Formula  Space group  System  Theory  Remark  Result
Ti3S4Te2  C2/m  -  r2SCAN+D3(BJ)  -  electronic density of states near the Fermi level (within about 0.4 eV) 0.341 states/eV per atom; Hill shear modulus 21.17 GPa; aggregate Young's modulus Y (VRH) 51.24 GPa; isotropic Poisson ratio (VRH) 0.210
iron aluminum silicide Fe8Al2Si  C2/m  (100) surface plane, slab thickness = 15.0 Å  HISS  -  theoretical band-gap energy 0.0 eV
titanium tin platinum selenide TiSnPtSe6  P312  freestanding sheet, 2L  rVV10  -  electron affinity (EA) 5.5 eV
Ge6SiC(010) surface  Cm  slab thickness = 9.4 Å  HSE06 hybrid DFT  -  ionization potential (IP) 4.8 eV
potassium cadmium fluoride KCd2F5  Immm  (100) surface plane, slab thickness = 3.5 Å  r2SCAN+D3(BJ)-ATM  -  electron affinity (EA) 2.9 eV
Pb4GeTe5(110) surface  I4  slab thickness = 7.1 Å  HSE06 hybrid DFT  -  ionization potential (IP) 4.9 eV
Pd2AsTe(010) surface  P2_1/c  slab thickness = 9.7 Å  r2SCAN meta-GGA  -  ⟨d_NN⟩ 2.516 Å; film thickness measured between the outermost atomic centers 8.772 Å; min. internuclear distance 2.419 Å
intermetallic Pd3In(311) surface  Pm-3m  slab thickness = 7.2 Å  r2SCAN meta-GGA  -  γ_surf 1.5 J m⁻²
potassium copper vanadium selenide K2CuVSe4  Fddd  (100) surface plane, slab thickness = 6.9 Å  HSE06 hybrid DFT  doubtful: the run may have ended in a false, metastable or unconverged electronic or spin state  electron affinity (EA) 4.2 eV
zincite (ZnO)  -  molybdenum substitutional on zinc, 1 out of 18  HSE06 hybrid DFT  doubtful: it includes the strain energy of another functional's geometry  substitution energy E_sub 3.5 eV
La2Pt2Ge3  P21/m  Ga substituting for Ge (3-fold site), 1 in 12  DFT (PBEsol)  -  substitution energy E_sub 0.2 eV
Sc2Ti2BiSb  I4mm  neutral Sb-on-Ti antisite, 30-atom cell  r2SCAN meta-GGA  -  electronic density of states near the Fermi level (within about 0.4 eV) 0.929 states/eV per atom
HfZr2Cu  P4/mmm  neutral Zr-on-Cu antisite, 32-atom cell, from the pure elements  r2SCAN meta-GGA  -  E_form 2.0 eV
magnesium lead sulfide Mg3Pb4S7  R-3m  neutral sulfur monovacancy (site 4 of 4), supercell size: 42 atoms, reference: pure elements  HSE06 hybrid DFT  doubtful: it includes the strain energy of another functional's geometry  E_form 3.4 eV
Al2TeSe4(100) surface  I4/m  slab thickness = 11.2 Å  DFT-LDA  -  electron affinity (EA) 5.0 eV
Ir4Co5  I4/mmm  (100) surface, 7.7 Å film  r2SCAN meta-GGA  -  work function 4.6 eV
W6Mo  C2/m  (110) surface, 8.7 Å film  LDA+SOC  doubtful: it includes the strain energy of another functional's geometry  γ_surf 3.9 J m⁻²
intermetallic Sc3IrRhSn  I4/mmm  -  r2SCAN meta-GGA  -  theoretical band-gap energy 0.0 eV
Sc2ZrAlC  P4/mmm  B substituting for C, 1 in 6  DFT (PBEsol)  -  substitution energy E_sub 1.4 eV
Cs2TlMnCl6  Fm-3m  (110) surface, 7.5 Å film  HSE06 hybrid DFT  -  net magnetization 0.4 Bohr magnetons per atom
Y4SiGeTe2  P2/m  As substituting for Te (site 1 of 2), 1 in 8  DFT-LDA  doubtful: it includes the strain energy of another functional's geometry  substitution energy E_sub 0.6 eV
HfGe3O8  P2/m  Si substituting for Ge (site 2 of 2), 1 in 12  HSE06 hybrid DFT  -  a 4.489 Å; unit-cell edge length b 2.948 Å; c-axis length 9.043 Å; average nearest-neighbor distance at the 6-coordinate dopant site 1.822 Å; change in average atomic volume -1.029 %
Sr2Sb2O2S3  C2/m  neutral oxygen monovacancy, 27-atom host supercell  HSE06 hybrid DFT  -  maximum host-atom displacement 0.294 Å
HfTa2NbN4  P3m1  (11-20) surface, 4.5 Å film  DFT-LDA  -  work function 3.9 eV
intermetallic Mg3Zn2In(110) surface  P4/mmm  slab thickness = 9.2 Å  r2SCAN+SOC  -  work function 3.8 eV
Ga4SiO8(001) surface  C2/m  slab thickness = 15.1 Å  DFT (PBEsol)  -  electron affinity (EA) 5.5 eV
SrGeSe3  C2/m  -  r2SCAN meta-GGA  -  E_f -1.1 eV/atom
Hf6PtSe2  P-62m  (10-10) surface, 6.4 Å film  HISS  -  work function 3.9 eV
In2Ga3N5  Imm2  neutral Ga-on-In antisite, 30-atom cell, from the pure elements  optPBE-vdW  doubtful: it includes the strain energy of another functional's geometry  E_form -1.4 eV
barium gallium oxide Ba4Ga2O  P2_1/m  neutral gallium monovacancy (7-fold site), supercell size: 28 atoms, reference: pure elements  DFT-LDA  doubtful: it includes the strain energy of another functional's geometry  E_form 1.7 eV
intermetallic La2AgSn2  P4/mbm  -  DFT (PBEsol)  -  electronic density of states near the Fermi level (within about 0.2 eV) 0.649 states/eV per atom; Hill shear modulus 28.27 GPa; aggregate Young's modulus Y (VRH) 73.73 GPa; C11 72.34 GPa; C12 50.47 GPa; C13 55.80 GPa
Mg2Cd4S5Se  Cm  aluminum substitutional on cadmium (site 2 of 4), 1 out of 12  r2SCAN meta-GGA  -  a 15.26 Å; unit-cell edge length b 4.142 Å; c-axis length 9.828 Å; average nearest-neighbor distance at the 4-coordinate dopant site 2.333 Å; change in average atomic volume -0.291 %